| Compound | Symmetry | Functional | Energy offset between the first and second valence bands [eV] |
|---|---|---|---|
| rhombohedral AgYSe$_2$ | #166 | r2SCAN+rVV10 | 0.00 |
| Ba2SrS3 | P-3m1 | r2SCAN+rVV10 | 0.00 |
| CsRbSiSe2S | C2/m | r2SCAN+rVV10 | 0.00 |
| rhombohedral BiLi$_2$RbI$_6$ | #148 | r2SCAN+rVV10 | 0.03 |
| monoclinic BiLaO$_4$ | #14 | r²SCAN | 0.00 |
| monoclinic C$_8$H$_{18}$N$_2$O$_9$ | #13 | r2SCAN+rVV10 | 0.00 |
| monoclinic C$_{12}$H$_{12}$N$_2$O$_2$ | #14 | r2SCAN+rVV10 | 0.00 |
| Rb3Ca2HgF9 | P-3m1 | r²SCAN | 0.00 |
| C18H30O24Zn3 | C2 | r2SCAN+rVV10 | 0.00 |
| tetragonal InPS$_4$ | #112 | r2SCAN+rVV10 | 0.18 |
| monoclinic PtSr$_2$Cl$_8$ | #12 | r2SCAN+rVV10 | 0.00 |
| monoclinic AuK$_6$Cl$_5$ | #12 | r2SCAN+rVV10 | 0.75 |
| monoclinic Lu$_5$CsSe$_8$ | #12 | r2SCAN+rVV10 | 0.00 |
| Tl2HgBe2F8 | R-3m | r2SCAN+rVV10 | 0.83 |
| CsSrSbBr6 | P312 | r2SCAN+rVV10 | 0.80 |
| chlorothiazide form I (C$_7$H$_6$O$_4$N$_3$S$_2$Cl) | - | r2SCAN+rVV10 | 0.29 |
| CaC2O4·H2O | P21/c | r2SCAN+rVV10 | 0.00 |
| monoclinic ErDyO$_2$Te | #11 | r²SCAN | 0.27 |
| SrTiV2O8 | P-3m1 | r²SCAN | 0.20 |
| tetragonal MgLaPH$_2$ | #99 | r²SCAN | 0.00 |
| tetragonal AlCd$_2$AgS$_4$ | #121 | r²SCAN | 0.20 |
| monoclinic K2TmSbTe4 | P2/m | r2SCAN+rVV10 | 0.26 |
| monoclinic SmCa$_3$Sb$_3$ | #9 | r2SCAN+rVV10 | 0.00 |
| triclinic C$_6$H$_{17}$NO$_2$P$_2$ | #2 | r2SCAN+rVV10 | 0.04 |
| Li7O2Cl3 | I4/mmm | r²SCAN | 0.00 |
| tetragonal SnCu$_2$CaS$_4$ | #121 | r²SCAN | 0.08 |
| triclinic C$_{18}$H$_{20}$N$_2$S$_2$ | #2 | r2SCAN+rVV10 | 0.02 |
| chopinite Mg$_3$P$_2$O$_8$ | - | r²SCAN | 0.00 |
| cubic Pa$_2$BaN$_4$ | #227 | r²SCAN | 0.00 |
| rhombohedral Sr$_3$LiSbO$_6$ | #167 | r²SCAN | 0.00 |
| tetragonal U$_2$KCsO$_7$ | #123 | r²SCAN | 0.24 |
| hexagonal Tb$_2$O$_3$ | - | r²SCAN | 0.37 |